Task: estimate the LAK on r²SCAN geometries result for an O atom (bonded to 2 In and 1 Ga; 2.86 Å from the defect) at an O vacancy holding one H (charge +1; as H on metal; the missing O was bonded to 4 In; nearest metals In at 2.0 Å, In at 2.2 Å, In at 2.2 Å, In at 2.3 Å and Ga at 3.3 Å) in non-crystalline In–Ga–Zn oxide with [In]:[Ga]:[Zn] = 3:2:1 (remark: such values missed their lab check; a learned potential made the glass).
Answer: ¹⁷O C_Q 4.84 MHz

Task: estimate the HSE06 hybrid DFT result for Mg on Al's site next to Zn on Al's site in α-Al2O3 in R-3c (charge 0, spin 1, about C1 symmetry, nucleus: Zn with 6 O at 1.92 to 2.24 Å, part of the defect, 2.24 Å from the atom with the most spin) (remark: the isotropic part lacks core polarization).
Answer: isotropic hyperfine coupling constant of ⁶⁷Zn -55.1 MHz and ⁶⁷Zn anisotropic hyperfine constant b (A∥ = a + 2b) -5.34 MHz

Task: estimate the PBEsol on r²SCAN+rVV10 geometries result for a shorted capacitor of tetragonal (P4mm) PbZr0.5Ti0.5O3 (001) between V(001) electrodes (17 cation planes thick, ending in PbO, ordered alloy, bcc V strained to fit the film, single domain) (remark: the same calculation in r2SCAN+rVV10 missed its lab check; the electrode is strained by up to 5.3%; an interface reacted; includes any change in the interface's bonding).
Answer: change in electron Schottky barrier height on polarization reversal (P away from minus toward the electrode) 0.33 eV

Task: estimate the r2SCAN meta-GGA result for zirconium diffusion in bulk face-centered cubic rhodium (remark: this method missed its lab check).
Answer: migration barrier of the Zr_Rh–V_Rh complex 1.81 eV

Task: estimate the HSE06 on r²SCAN geometries result for a Zn atom (bonded to 4 O; 3.80 Å from the defect) at an O vacancy holding one H (charge +1; as H on metal; the missing O was bonded to 3 In; nearest metals In at 1.9 Å, In at 2.0 Å, In at 2.1 Å, Zn at 3.5 Å and In at 3.5 Å) in amorphous InZnO_x (In/Zn = 5/1) (remark: such values missed their lab check; a learned potential made the glass).
Answer: ⁶⁷Zn C_Q 15.2 MHz

Task: estimate the r²SCAN+rVV10 result for O₂-adsorbed hydroxylated m-ZrO₂ (001) surface, 7.5 bridging OH groups/nm² (molecularly adsorbed at 0.93 per nm²).
Answer: shortest adsorbate–surface O–Zr distance 3.02 angstrom and largest-magnitude change in O-O bond length on adsorption (signed) 0.001 angstrom

Q: What does harmonic transition-state theory on rev-vdW-DF2 give for H transfer to the surface (SiH₃Cl* → SiH₂Cl* + H*) on the Si-terminated TaSi₂(101̄2) slab with a preadsorbed Cl layer of 9.2 atoms nm⁻² (supercell area of 1.53 nm²) (remark: this method missed its lab check on clean surfaces' barriers; the surface itself rearranges; the layer rearranges into a lower form than its reference; the layer has a lower arrangement that the search missed; the barrier may be too high, as the path starts above the reactants' lowest state; counts from the reactant's rearranged layer; the top may be too high, as its layer is in a higher form than the reactant's; may include a further rebuilding of the surface; the layer is metastable)?
A: The log10 k_f(200 °C) in s⁻¹ is -5.1, the log10 k_f(300 °C) in s⁻¹ is -2.2 and the log10 k_f(400 °C) in s⁻¹ is -0.2.

Q: What does rev-vdW-DF2 give for cyclohexa-1,3-diene on Ru(0001) pre-covered with CH₂CHCH₂ at 2.9 per nm² (1.02 nm² cell, chd: 1,3-cyclohexadiene)?
A: The net atoms-in-molecules (AIM) charge of the adsorbate is -0.53 e, the work-function difference between the surface with and without the adsorbate is -0.19 eV and the highest adsorbate normal-mode frequency (harmonic approximation) is 3030 cm-1.